reaction Ru(cymene)* → Ru(cyclo[C(CH(CH2)(CH3))CHCHC(CH3)CHCH])* + H* on Ru(10-15), cymene: p-cymene
functional: optB88-vdW//rev-vdW-DF2
remark: the same calculation in rev-vdW-DF2 missed its lab check
intrinsic activation energy of the surface step, from the adsorbed reactant: 0.45 eV

Mo–ring bond cleavage in Mo(cyclo[CCHCHCHCHCH])(C6H6)* on Mo(111) to give adsorbed Mo(C6H6) and adsorbed cyclo[CCHCHCHCHCH]
functional: rev-vdW-DF2
remark: this method missed its lab check
intrinsic activation energy of the surface step, from the adsorbed reactant: 0.19 eV